Simulation summary

crystal; system; method; remark; spectral weight of the unfolded band at the Fermi surface [%]; contribution of chlorine orbitals to the band on the Fermi surface (FS) [%]; contribution of the replaced host atom to the band at the Fermi surface before doping [%]
Cl-substituted CdTe (F-43m, 6.25% Cl occupancy on the Te site, 9.0×10²⁰ cm⁻³); non-SOC calculation, ordered array of charge-neutral dopants, undoped r2SCAN+rVV10 cell parameters; TASK on r²SCAN geometries; not checked against measurements; 68; 3.7; 2.7